First-principles data

scandium cobalt germanide (ScCoGe) in P6̄2m was studied in r²SCAN (remark: the magnetic order is undecided), where its maximum local moment m_max equals 1.52 μ_B, its magnetization equals 0.09 T, its magnitude of the spin polarization at the Fermi level equals 1 % and its energy gain of the FM state over the most stable alternative spin configuration equals -38 meV per magnetic atom.
iron gallium silicide (Fe₃GaSi₂) in P6/mmm was studied in r²SCAN, where its G-modulus equals 97 GPa and its modulus of elasticity in tension equals 240 GPa.
Within r2SCAN+rVV10, the (112̄4) surface plane of yttrium rhodium silicide (YRh₂Si) in P6₃/mmc is found to have a surface energy per unit area of 2.05 J/m^2.
lithium hafnium molybdenum oxide (Li₂HfMoO₆) in R3 was studied in r²SCAN, where its G-modulus equals 73 GPa and its modulus of elasticity in tension equals 182 GPa.